Simulation summary

Cs2C12Te3 (space group Pm, #6)
functional: r2SCAN+rVV10
mass density: 3.64 g cm⁻³
energy relative to competing phases: 54 meV/atom
cohesive energy per atom: 6.19 eV per atom
density of states at the Fermi level: 0.12 per eV per atom